Calculated properties

DFT-r2SCAN gives the (110) surface of magnesium gallium telluride MgGa$_2$Te$_4$ (Pc) a surface energy of 0.38 J/m².
DFT-r2SCAN gives the (112) surface of Ca2Cu2Ga (Immm) a surface energy of 0.89 J/m².
r2SCAN+rVV10 predicts that K$_2$Ag(HF$_2$)I$_2$(011) surface (C222$_1$) has a surface energy of 0.24 J/m².
DFT-r2SCAN predicts that the (231) surface of RhPt$_4$ intermetallic (I4/m) has a surface energy of 1.98 J/m².